Simulation summary

Compound & Symmetry & Theory & Remark & Room-temperature resistivity [uOhm cm] \\
\hline
Ti6BP2 & P-62m & r²SCAN & - & 25.7 \\
TaCuAl4 & P4/mmm & PBEsol & - & 23.7 \\
TiGaAl & P4/nmm & PBEsol & - & 30.0 \\
W2RuCuAl8 & P312 & r²SCAN & doubtful & 217.6 \\